DFT results

At the TASK level, O1 Zn1 (space group P3m1) (+2.4% biaxial (0001) strain at constant perpendicular cell length) shows a calculated band gap E_g of 1.91 eV. Measurements on unstrained O1 Zn1 (P63mc) find a band gap of 3.2 eV (bulk).

At the GW (G₀W₀@HSE06) level, Br1 C2 N2 Rb1 (space group C2/m) (biaxially strained by -2.25% in the (001) plane) shows a calculated smallest direct gap of 8.787 eV.

According to r²SCAN, Nb1 Ta3 (space group Immm) (at 8 GPa) has a density of electronic states g(E) within roughly 0.2 eV on either side of the Fermi level of 1.227 states/eV per atom and a mean magnitude of the group velocity on the Fermi surface of 4.902 10⁵ m/s.

According to PET-OMat-S (machine-learned potential), Ba2 Mn1 O6 Ta1 (space group Fm-3m) (remark: not the ground state; without LO-TO splitting) has a highest-frequency Γ mode without LO–TO splitting of 769 cm-1.